Computed values

Fe1 Ir1 Ti2 (No. 225) by r2SCAN → sizes of spin moments (with spin-orbit coupling, Ti) 0.42 μB, sizes of spin moments (with spin-orbit coupling, Fe) 1.98 μB, sizes of spin moments (with spin-orbit coupling, Ir) 0.18 μB, net spin moment (with spin-orbit coupling) 0.89 μB per formula unit
Am2 I6 Tl1 (No. 162) by r²SCAN+rVV10 → sizes of spin moments (with spin-orbit coupling, Am) 6.18 μB, net spin moment (with spin-orbit coupling) 12.72 μB per formula unit
Br5 Mn1 Tl2 (No. 123) by r²SCAN+U+rVV10 → sizes of spin moments (with spin-orbit coupling, Mn) 4.09 μB, net spin moment (with spin-orbit coupling) 4.01 μB per formula unit
N8 Sr4 Th3 U1 (No. 166) by r2SCAN → sizes of spin moments (with spin-orbit coupling, U) 0.95 μB, net spin moment (with spin-orbit coupling) 1.17 μB per formula unit
O6 Os1 Pt1 Sr1 (No. 149) by r2SCAN → sizes of spin moments (with spin-orbit coupling, Os) 0.79 μB, net spin moment (with spin-orbit coupling) 1.89 μB per formula unit
Ba5In2Al2IrO13Cl (P63/mmc) by r2SCAN → sizes of spin moments (with spin-orbit coupling, Ir) 0.79 μB
Fe1 Sb3 Zr5 (No. 193) by r2SCAN → sizes of spin moments (with spin-orbit coupling, Fe) 2.41 μB
Hf1 Np1 S4 (No. 12) by r²SCAN+rVV10 → sizes of spin moments (with spin-orbit coupling, Np) 2.75 μB
Hf1 Nb1 Ru2 (No. 225) by r2SCAN → sizes of spin moments (with spin-orbit coupling, Ru) 0.17 μB, net spin moment (with spin-orbit coupling) 0.28 μB per formula unit
Hf2 In1 Ti1 (No. 123) by r2SCAN → sizes of spin moments (with spin-orbit coupling, Ti) 1.12 μB
Cu1 F5 Pb1 (No. 15) by r2SCAN → sizes of spin moments (with spin-orbit coupling, Cu) 1.08 μB
Au1 Fe4 Zr1 (No. 216) by r2SCAN → sizes of spin moments (with spin-orbit coupling, Zr) 0.60 μB, sizes of spin moments (with spin-orbit coupling, Fe) 2.66 μB, net spin moment (with spin-orbit coupling) 9.27 μB per formula unit
Gd2 Hf2 O7 (No. 12) by r2SCAN → sizes of spin moments (with spin-orbit coupling, Gd) 6.80 μB
Co1 O4 Pa1 (No. 125) by r²SCAN+U → sizes of spin moments (with spin-orbit coupling, Co) 2.91 μB
Ce3 K3 Pb1 S8 (No. 166) by r²SCAN+rVV10 → sizes of spin moments (with spin-orbit coupling, Ce) 0.37 μB, net spin moment (with spin-orbit coupling) 0.95 μB per formula unit
F5 Np1 (No. 15) by r²SCAN+rVV10 → sizes of spin moments (with spin-orbit coupling, Np) 1.59 μB, net spin moment (with spin-orbit coupling) 1.85 μB per formula unit
Mn1 Pd9 Pt2 (No. 123) by r2SCAN → sizes of spin moments (with spin-orbit coupling, Mn) 4.18 μB, sizes of spin moments (with spin-orbit coupling, Pt) 0.22 μB, net spin moment (with spin-orbit coupling) 6.92 μB per formula unit
Co1 Cr1 Pt2 (No. 123) by r2SCAN → sizes of spin moments (with spin-orbit coupling, Cr) 3.16 μB, sizes of spin moments (with spin-orbit coupling, Co) 2.01 μB, net spin moment (with spin-orbit coupling) 1.18 μB per formula unit
Cr1 Cs1 O8 Te2 (No. 147) by r2SCAN → sizes of spin moments (with spin-orbit coupling, Cr) 2.37 μB
O6 Os1 Rb1 Sb1 (No. 74) by r2SCAN → sizes of spin moments (with spin-orbit coupling, Os) 0.68 μB
Mn6 Pt1 Ru1 (No. 123) by r2SCAN → sizes of spin moments (with spin-orbit coupling, Ru) 0.21 μB, net spin moment (with spin-orbit coupling) 7.60 μB per formula unit
Cl2 Cu2 O5 Te2 (No. 81) by r2SCAN → sizes of spin moments (with spin-orbit coupling, Cu) 0.64 μB
TiTa5W4 (P4/mmm) by r2SCAN → sizes of spin moments (with spin-orbit coupling, Ti) 0.75 μB
Ce2 Cs1 Cu1 Te4 (No. 63) by r²SCAN+rVV10 → sizes of spin moments (with spin-orbit coupling, Ce) 1.04 μB